Simulation summary

Calculations on Ca2RuIrSn4 [Amm2] with r²SCAN yield a shear modulus μ of 40.0 GPa, an E-modulus of 103 GPa, a Poisson's ratio (μ) of 0.29, a mass density of 7.90 g/cm^3, a modulus of hydrostatic compression of 79.7 GPa and an AU of 0.95.

Calculations on Cs2UNb3O12 [R-3m] with r²SCAN yield a total spin mag. moment incl. SO coupling of 0.38 μB per formula unit.